When HfTi3Zn4 (space group I4/mmm, tetragonal) is calculated with DFT-HSE06 (remark: doubtful: the cell and its end members may not have kept one structure), the energy of mixing from TiZn and HfZn in the P4/mmm structure is 102.3 meV/atom.